Simulation summary

| Crystal | Space group | Case | Theory | Remark | Result |
|---|---|---|---|---|---|
| Cs₄HF₃ | Pm3̄m | neutral Cs-site vacancy (next to 6 F), 32 atoms per supercell | PBEsol | doubtful: the moment doesn't fit the electron count, so bands are partly filled on this k-mesh | total magnetization of the cell 0.556 Bohr magnetons; maximum atom-resolved spin moment 0.121 Bohr magnetons |
| CsCNSe(1 0 0) slab | Pnma | 12.1 Å thick layer | HSE06 | - | surface energy per unit area 0.10 J m⁻² |
| HfGeO₄(1 0 0) slab | P4/nbm | 12.7 Å thick layer | HSE06 | - | surface energy per unit area 0.99 J m⁻² |
| IrRhZnSn | F-43m | (110) surface, 4.4 Å film | TM | - | calculated E_gap 0.00 eV |